Relaxed structures from a DFT study of La(iPrCp)3 adsorbed on α-cristobalite SiO2(101) with 4.9 single silanols per nm²

They can include metastable forms and reference structures, such as a clean host or a free molecule. Learned potentials proposed many of the starting structures, and made any amorphous part.

A slab (C24H49LaO64Si32), relaxed in r2SCAN+rVV10 with the first 40 atoms held:
170
Lattice="12.8567 0 0 -2.0524 12.6918 0 0 0 32" pbc="T T F"
H 7.08 2.814 5
H 3.353 5.987 5
H -0.375 9.16 5
H 8.755 12.333 5
H 1.73 0.184 5.474
H 10.859 3.357 5.474
H 7.132 6.53 5.474
H 3.405 9.703 5.474
O 5.86 1.102 6.332
O 2.133 4.275 6.332
O 11.262 7.448 6.332
O 7.535 10.621 6.332
Si 6.589 2.542 6.355
Si 2.862 5.715 6.355
Si -0.866 8.888 6.355
Si 8.264 12.061 6.355
Si 2.254 0.294 6.843
O 9.267 0.518 6.773
Si 11.383 3.467 6.843
O 5.539 3.691 6.773
Si 7.656 6.64 6.843
O 1.812 6.864 6.773
Si 3.929 9.813 6.843
O 10.941 10.037 6.773
O 0 2.816 6.898
O 9.129 5.989 6.898
O 5.402 9.162 6.898
O 1.675 12.335 6.898
Si 5.232 0.017 7.345
O 2.383 1.84 7.29
Si 1.505 3.19 7.345
O 11.512 5.013 7.29
Si 10.634 6.363 7.345
O 7.785 8.186 7.29
Si 6.907 9.536 7.345
O 4.058 11.358 7.29
O 7.806 2.577 7.414
O 4.078 5.75 7.414
O 0.351 8.923 7.414
O 9.48 12.096 7.414
Si 5.377 4.895 7.838
Si 9.101 1.719 7.851
O 10.409 2.668 7.865
O 6.681 5.845 7.866
Si 1.653 8.067 7.856
O 2.955 9.021 7.863
Si 10.774 11.239 7.853
O -0.772 12.185 7.866
O 5.292 0.635 8.833
O 1.538 3.787 8.848
O 10.686 6.964 8.841
O 6.93 10.17 8.829
O 8.856 1.165 9.345
O 5.141 4.306 9.317
O 1.485 7.518 9.368
O 10.532 10.686 9.353
O 0.096 2.086 10.248
O 5.556 8.443 10.244
O 1.831 11.597 10.212
Si 4.662 0.323 10.278
Si 0.897 3.492 10.3
O 9.277 5.256 10.265
Si 10.058 6.673 10.296
Si 6.309 9.876 10.285
O 3.608 1.496 10.632
O 9.03 7.871 10.634
O -0.097 4.701 10.685
O 5.267 11.043 10.678
Si 5.691 4.476 10.822
Si 9.387 1.314 10.867
Si 1.975 7.686 10.905
Si 11.05 10.829 10.878
O 10.852 0.651 10.968
O 7.15 3.806 10.953
O -0.324 10.194 10.982
O 3.456 7.082 11.119
O 9.524 2.858 11.333
O 5.828 6.023 11.255
Si 1.194 10.61 11.323
O 5.799 0.33 11.42
Si 12.363 1.056 11.361
O 2.062 3.428 11.428
Si 8.663 4.23 11.359
O 11.213 6.665 11.424
Si 5.011 7.413 11.374
O 2.042 9.238 11.364
O 7.491 9.879 11.387
O -1.695 12.372 11.357
Si 3.434 2.645 11.746
O 8.373 0.527 11.84
O 4.645 3.705 11.784
Si -0.302 5.848 11.819
O 0.957 6.862 11.841
Si 8.791 9 11.768
Si 5.083 12.186 11.816
O 10.066 9.994 11.853
O 1.299 11.455 12.719
O 12.499 1.704 12.841
O 8.74 4.998 12.786
O 5.215 8.065 12.853
H 12.141 2.586 12.995
H 6.453 2.506 13.123
H 3.36 0.95 13.193
O 3.409 1.92 13.227
H 6.13 8.145 13.162
O 8.441 8.278 13.185
H 2.544 4.762 13.317
O -0.51 5.159 13.265
H 8.788 7.385 13.304
O 4.949 11.542 13.292
H 4.684 10.62 13.357
H 8.215 4.615 13.512
H 0.826 11.114 13.487
H 6.019 5.054 13.927
H 0.228 5.164 13.896
C 6.556 2.888 14.129
H 1.592 0.205 14.275
C 2.51 4.774 14.397
C 6.341 4.229 14.55
H -1.37 10.659 14.571
H 0.855 3.349 14.894
H 4.118 6.214 14.891
H 0.335 10.548 15.099
H 2.372 12.081 15.072
H 12.197 0.077 15.2
C 1.607 4.054 15.229
C 3.342 5.541 15.228
H 7.131 1.073 15.255
C 6.904 2.129 15.258
C -0.636 11.017 15.298
C -0.563 12.553 15.314
H 8.003 6.573 15.511
La 4.134 2.795 15.626
C 0.165 0.413 15.83
H 0.157 1.503 15.832
C 1.983 12.65 15.909
C 6.557 4.294 15.952
C 2.674 0.32 16.13
H -0.93 10.648 16.284
C 6.891 2.986 16.381
H 5.749 6.193 16.444
C 1.872 4.398 16.575
C 2.972 5.291 16.568
C 7.876 6.316 16.564
C 6.567 5.547 16.785
H 12.837 0.068 16.851
H -0.741 5.072 16.866
H 8.731 5.707 16.868
C 4.802 0.418 16.997
H 5.864 0.277 17.126
H 7.889 7.243 17.142
C 2.633 1.039 17.341
H 7.128 2.697 17.395
H 3.403 5.768 17.438
H 0.546 3.093 17.596
H 1.745 1.433 17.809
C 0.988 4.083 17.751
C -0.171 5.09 17.797
C 3.946 1.113 17.872
H 0.213 6.104 17.935
C 6.361 5.265 18.271
H 5.443 4.7 18.453
H 12.006 4.865 18.622
H 7.195 4.688 18.677
H 4.229 1.567 18.812
H 6.301 6.198 18.835
H 2.574 3.38 19.07
C 1.739 4.083 19.079
H 2.137 5.077 19.297
H 1.072 3.812 19.9

A slab (C24H49LaO64Si32), relaxed in r2SCAN+rVV10 with the first 40 atoms held:
170
Lattice="12.8567 0 0 -2.0524 12.6918 0 0 0 32" pbc="T T F"
H 7.08 2.814 5
H 3.353 5.987 5
H -0.375 9.16 5
H 8.755 12.333 5
H 1.73 0.184 5.474
H 10.859 3.357 5.474
H 7.132 6.53 5.474
H 3.405 9.703 5.474
O 5.86 1.102 6.332
O 2.133 4.275 6.332
O 11.262 7.448 6.332
O 7.535 10.621 6.332
Si 6.589 2.542 6.355
Si 2.862 5.715 6.355
Si -0.866 8.888 6.355
Si 8.264 12.061 6.355
Si 2.254 0.294 6.843
O 9.267 0.518 6.773
Si 11.383 3.467 6.843
O 5.539 3.691 6.773
Si 7.656 6.64 6.843
O 1.812 6.864 6.773
Si 3.929 9.813 6.843
O 10.941 10.037 6.773
O 0 2.816 6.898
O 9.129 5.989 6.898
O 5.402 9.162 6.898
O 1.675 12.335 6.898
Si 5.232 0.017 7.345
O 2.383 1.84 7.29
Si 1.505 3.19 7.345
O 11.512 5.013 7.29
Si 10.634 6.363 7.345
O 7.785 8.186 7.29
Si 6.907 9.536 7.345
O 4.058 11.358 7.29
O 7.806 2.577 7.414
O 4.078 5.75 7.414
O 0.351 8.923 7.414
O 9.48 12.096 7.414
Si 9.104 1.722 7.834
O 10.409 2.673 7.867
Si 5.38 4.892 7.853
O 6.681 5.849 7.862
Si 1.651 8.066 7.861
O 2.955 9.019 7.863
Si 10.773 11.238 7.853
O -0.773 12.185 7.866
O 1.542 3.796 8.839
O 10.666 7 8.827
O 6.934 10.191 8.819
O 5.264 0.612 8.85
O 8.868 1.119 9.306
O 10.51 10.686 9.347
O 5.22 4.312 9.351
O 1.47 7.527 9.376
O 9.271 5.281 10.231
O 5.527 8.448 10.173
Si 4.61 0.352 10.303
O 0.156 2.088 10.283
Si 0.919 3.516 10.3
Si 10.03 6.71 10.275
Si 6.283 9.876 10.253
O 1.733 11.649 10.264
O -0.112 4.715 10.636
O 8.986 7.884 10.646
O 3.632 1.579 10.666
O 5.229 11.034 10.651
Si 9.422 1.299 10.806
O 10.878 0.627 10.949
Si 5.718 4.509 10.882
Si 1.943 7.7 10.921
Si 11.037 10.826 10.871
O -0.355 10.166 10.962
O 7.193 3.894 11.119
O 3.433 7.114 11.128
O 9.57 2.852 11.217
O 5.818 6.073 11.267
Si 4.989 7.453 11.343
O -1.678 12.367 11.347
O 5.766 0.292 11.445
Si 12.385 1.06 11.369
O 2.082 3.535 11.419
Si 8.749 4.236 11.36
O 11.198 6.722 11.392
O 2.013 9.252 11.378
O 7.447 9.899 11.374
Si 1.143 10.613 11.369
O 8.368 0.544 11.768
Si 3.423 2.717 11.812
O 4.685 3.729 11.837
Si -0.344 5.852 11.766
O 0.925 6.851 11.848
Si 8.752 9.031 11.763
O 10.026 10.017 11.845
Si 5.087 12.199 11.76
O 12.454 1.825 12.794
O 8.992 4.873 12.84
O 5.24 8.19 12.777
O 1.231 11.274 12.847
H 0.868 12.157 12.986
H 9.912 4.874 13.144
H 6.157 8.169 13.091
O 3.197 2.025 13.25
O -0.71 5.143 13.186
O 8.362 8.355 13.194
H 6.509 1.898 13.296
H 4.87 10.592 13.318
O 5.092 11.533 13.264
H 8.139 11.946 13.312
H -0.307 4.284 13.361
H 8.767 7.512 13.421
H 11.875 1.482 13.499
H 9.531 1.858 13.679
H 3.938 1.992 13.878
C 8.228 12.509 14.231
C 9.95 1.186 14.414
C 6.338 1.817 14.36
H 4.801 0.199 14.538
H 2.922 10.495 14.513
H 1.727 8.362 14.616
H 3.47 8.069 14.669
C 5.406 0.963 15.009
H 5.623 9.099 15.037
H 7.725 3.345 15.158
C 2.632 8.507 15.212
C 6.979 2.588 15.349
C 2.853 9.998 15.489
C 8.674 12.006 15.472
H 0.738 10.412 15.595
H 9.014 10.995 15.644
La 5.802 12.52 15.688
C 10.184 1.504 15.769
C 5.411 9.708 15.904
H 10.051 2.48 16.213
H 2.516 7.96 16.152
C 1.633 10.581 16.195
C 4.133 10.223 16.258
C 10.672 0.351 16.433
C 5.486 1.222 16.394
H 1.727 11.655 16.36
C 6.467 2.22 16.616
H 7.373 9.747 16.938
C 6.332 10.032 16.918
H 4.889 0.748 17.158
H 7.262 4.826 17.242
H 1.487 10.102 17.168
H 8.673 3.769 17.32
C 4.293 10.886 17.493
H 10.187 11.121 17.695
C 7.74 4.031 17.821
C 11.185 0.329 17.851
H 12.12 0.906 17.854
C 5.648 10.781 17.897
C 6.806 2.833 17.955
H 4.985 3.992 18.124
H 3.509 11.366 18.059
C 9.465 11.617 18.346
H 8.568 10.997 18.395
H 10.013 2.052 18.512
H 7.316 2.081 18.575
C 5.533 3.244 18.701
C 10.225 1.027 18.817
H 7.989 4.434 18.804
H 6.06 11.148 18.827
H 9.275 0.486 18.867
H 4.869 2.395 18.864
H 9.895 11.661 19.348
H 5.779 3.673 19.675
H 10.642 1.058 19.826

The free adsorbate (C24H33La), relaxed in r2SCAN+rVV10:
58
C24H33La
La 0.25 0.007 -0.472
C 0.612 -2.621 0.462
C -0.788 -2.509 0.265
C -1.603 -3.208 -0.789
C -1.715 -4.707 -0.494
C -1.03 -2.985 -2.191
C -1.285 -1.649 1.27
C -0.205 -1.216 2.067
C 0.97 -1.825 1.57
H 1.293 -3.215 -0.132
H -2.612 -2.78 -0.761
H -2.346 -5.207 -1.233
H -2.139 -4.877 0.496
H -0.728 -5.173 -0.519
H -0.019 -3.391 -2.266
H -1.644 -3.471 -2.952
H -0.988 -1.92 -2.452
H -2.322 -1.375 1.397
H -0.271 -0.568 2.931
H 1.965 -1.716 1.977
C 2.261 1.374 -1.878
C 2.938 0.819 -0.764
C 3.412 1.6 0.436
C 2.233 1.894 1.372
C 4.527 0.892 1.196
C 2.98 -0.581 -0.95
C 2.326 -0.888 -2.165
C 1.887 0.323 -2.743
H 2.076 2.427 -2.036
H 3.795 2.562 0.075
H 1.84 0.961 1.799
H 1.426 2.423 0.849
H 2.523 2.52 2.219
H 5.37 0.669 0.541
H 4.171 -0.051 1.619
H 4.885 1.509 2.022
H 3.429 -1.299 -0.28
H 2.218 -1.874 -2.595
H 1.376 0.428 -3.689
C -1.119 2.486 -0.692
C -2.016 1.662 0.041
C -2.506 1.886 1.446
C -1.44 2.485 2.36
C -3.753 2.779 1.432
C -2.482 0.669 -0.848
C -1.882 0.875 -2.113
C -1.05 2.008 -2.017
H -0.612 3.364 -0.315
H -2.799 0.913 1.858
H -1.125 3.468 2.002
H -0.554 1.849 2.421
H -1.828 2.614 3.373
H -4.534 2.35 0.803
H -4.152 2.911 2.44
H -3.506 3.765 1.03
H -3.196 -0.106 -0.603
H -2.06 0.291 -3.006
H -0.454 2.428 -2.814
